Calculations on Ge3Sb2SeS2Te3 (Cm) with GGA-PBEsol yield a volume of 26.3 Å3/atom.